{"formula": "Be₂H₃BO₅", "sg": "No. 1", "xc": "HSE12s", "theoretical E_gap [eV]": 7.80}
{"formula": "Sc2TiO5", "sg": "Cmcm", "case": "(001) surface, 5.0 Å film", "xc": "HSE03", "theoretical E_gap [eV]": 4.32}